{"compound": "Ca2VO3", "space_group": "P-3m1, trigonal", "method": "HSE06", "high-frequency dielectric constant": 4.03, "optical refractive index": 2.01, "Δn": 0.030, "normal-incidence reflectivity from ε∞": 0.112, "electronic polarisability [Å³ per formula unit]": 8.85}
{"compound": "Na2(H2SeO3)(SeO4)·H2O", "space_group": "Cmc2_1, orthorhombic", "method": "r²SCAN", "remark": "has imaginary modes", "high-frequency dielectric constant": 2.57, "optical refractive index": 1.60, "Δn": 0.044, "normal-incidence reflectivity from ε∞": 0.054, "electronic polarisability [Å³ per formula unit]": 15.0, "maximum polar LO phonon wavenumber [cm-1]": 3777}
{"compound": "GeAs4Se8", "space_group": "F-43m, cubic", "method": "r²SCAN and r²SCAN+rVV10", "high-frequency dielectric constant": 13.8, "ε_ionic": 15.6, "optical refractive index": 3.72, "Δn": 0.000, "normal-incidence reflectivity from ε∞": 0.332, "electronic polarisability [Å³ per formula unit]": 63.9}
{"compound": "elpasolite K2NaCrF6", "method": "HSE06", "high-frequency dielectric constant": 2.05, "optical refractive index": 1.43, "Δn": 0.000, "normal-incidence reflectivity from ε∞": 0.032, "electronic polarisability [Å³ per formula unit]": 8.66}